DFT results

crystal  space group  theory  remark  result
tetragonal BaMg3La2  P4/mmm  HSE  without LO-TO splitting  highest optical phonon frequency at Γ 194 cm-1
CdZn3S3Se  Pmm2  r²SCAN  -  theoretical bandgap 1.97 eV
rhombohedral LZC  R-3  HISS+SOC  -  theoretical bandgap 5.64 eV
Al2Ga3N3O3  Pmm2  MACE-MPA-0 (machine-learned potential)  -  shear modulus (VRH average) 45.95 GPa; Young's modulus E in the Hill approximation 120.4 GPa; largest normal-mode wavenumber at the simulation cell's Brillouin-zone center 786.4 cm-1; ΔE_mix vs. Pmm2 Al5N3O3 and Pmm2 Ga5N3O3 16.66 meV/atom; Poisson's ratio from the Hill-averaged bulk and shear moduli 0.310; longitudinal wave velocity of the polycrystalline aggregate 6.201 km/s
rhombohedral HfHgS2  R-3m  optB88-vdW  -  V/N 27.1 Å³/atom
tetragonal MgPbSSe  P4/mmm  GGA-PBEsol  -  V/N 23.7 Å³/atom
monoclinic Na2BiInTe4  P2/m  HSE12s  -  theoretical bandgap 0.56 eV
Sc2TeSe  P-6m2  SCAN  -  formation energy per atom -1.50 eV/atom